Calculated properties

Q: What does vdW-DF3-opt2 give for VRh (Cmmm)?
A: The computed VBM–CBM gap is 0.00 eV.